Simulation summary

Within PBEsol ΔSCF on r2SCAN+rVV10 geometries, a surface O atom (bonded to 3 Zn, and to Zn of the adsorbate; level with the adsorbate-free surface's top heavy atom) beside the adsorbed product of the step O-ZnEt* + N2O → O-Zn(OEt)* + N2 (earlier: ZnEt2 binds at O-H and loses Et as C2H6) on hydroxylated wurtzite ZnO(0001), with 5.6 bridging OH per nm² (coverage 0.92 per nm²) (remark: its lab check passed, but had no case like this; the slab has an unscreened polarization field; the slab's own field lowers the top's lines by roughly 0.2 eV against the substrate's; the product may have lower forms) is found to have a core-level O 1s binding energy (from the vacuum level of the adsorbate-free surface, calibrated to one measured line) of 532.97 eV and a core-level O 1s binding-energy shift (relative to the substrate's own line) of -0.55 eV. A surface O atom (bonded to Zr, and to Ga of the adsorbate; accepting an H bond from O; 0.3 Å above the adsorbate-free surface's top heavy atom) beside the adsorbed product of the step O-H* + GaMe3 → O-GaMe2* + CH4 on hydroxylated m-ZrO$_{2}$($\bar{1}$11) slab with 4.5 bridge-bonded OH per nm² of surface (adsorbed at a surface density of 0.75 × 10¹⁴ per cm²) was studied in PBEsol ΔSCF on r2SCAN+rVV10 geometries (remark: its lab check passed, but had no case like this; the product may have lower forms), where its core-level O 1s binding energy (from the vacuum level of the adsorbate-free surface, calibrated to one measured line) equals 533.99 eV and its core-level O 1s binding-energy shift (relative to the substrate's own line) equals -0.84 eV. A surface O atom (bonded to Si, and to Zr of the adsorbate; 0.4 Å below the adsorbate-free surface's top heavy atom) beside the adsorbed product of the step O-Zr(NMe2)3* + O3 → O-Zr(NMe2)2(NMeCH2-OOOH)* (earlier: Zr(NMe2)4 binds at O-H and loses NMe2 as HNMe2) on α-cristobalite SiO$_{2}$(101) slab with single (Q3) silanols at a coverage of 4.9 nm⁻² (adsorbed at a surface density of 0.61 × 10¹⁴ per cm²) was studied in PBEsol ΔSCF on r2SCAN+rVV10 geometries (remark: its lab check passed, but had no case like this; the product may have lower forms), where its core-level O 1s binding energy (from the vacuum level of the adsorbate-free surface, calibrated to one measured line) equals 536.38 eV and its core-level O 1s binding-energy shift (relative to the substrate's own line) equals -1.56 eV. A surface O atom (bonded to Hf, and to Hf of the adsorbate; 0.7 Å above the adsorbate-free surface's top heavy atom) beside the adsorbed product of the step O-H* + (O)2Hf(NMe2)2* → (O)3Hf(NMe2)* + HNMe2 (earlier: Hf(NMe2)4 binds at O-H and loses NMe2 as HNMe2, then the grafted group loses NMe2 as HNMe2 to another O-H) on hydroxylated m-HfO$_{2}$(001) slab with 7.6 bridge-bonded OH per nm² of surface (adsorbed at a surface density of 0.95 × 10¹⁴ per cm²) was studied in PBEsol ΔSCF on r2SCAN+rVV10 geometries (remark: its lab check passed, but had no case like this; the product may have lower forms), where its core-level O 1s binding energy (from the vacuum level of the adsorbate-free surface, calibrated to one measured line) equals 534.43 eV and its core-level O 1s binding-energy shift (relative to the substrate's own line) equals -0.97 eV. A surface O atom (bonded to H and 2 Al, and to W of the adsorbate; donating 2 H bonds to O; level with the adsorbate-free surface's top heavy atom) beside the adsorbed product of the step O-H* + O-WF5* → (O)2WF4* + HF (earlier: WF6 binds at O-H and loses F as HF) on hydroxyl-terminated α-Al$_{2}$O$_{3}$(0001) at a bridging OH coverage of 15.3 nm⁻² (adsorbed at a surface density of 0.73 × 10¹⁴ per cm²) was studied in r2SCAN ΔSCF on r2SCAN+rVV10 geometries (remark: its lab check passed, but had no case like this; the product may have lower forms), where its core-level O 1s binding energy (from the vacuum level of the adsorbate-free surface, calibrated to one measured line) equals 536.13 eV, its core-level O 1s binding-energy shift (relative to the substrate's own line) equals 1.89 eV, its initial-state part of the O 1s shift (relative to the substrate's own line) equals 1.51 eV and its final-state (screening) part of the O 1s shift (relative to the substrate's own line) equals 0.38 eV.